First-principles data

crystal  space group  case  functional  remark  result
Mg₂Pb₂SnSe₂Te₃  Imm2, no. 44  -  r²SCAN  -  mean atomic volume 29 Å^3/atom
Sc2HfO5  Cmcm  -  GGA-PBEsol  -  mean atomic volume 13 Å^3/atom
InAlPd₄La  I-4m2, no. 119  -  vdW-DF2  -  heat of formation -0.7 eV per atom
trigonal GeSb₄Te₇  -  Rh on the Sb site (RhSb) (site 1 of 2), on 1 of 12 sublattice sites  rVV10  doubtful  ΔE_sub 0.2 eV